First-principles data

ordered MgSi0.5Ge0.5O3 [#12] by DFT (r2SCAN) => energy of mixing from MgSiO3 and MgGeO3 in the Cmcm structure 9.679 meV/atom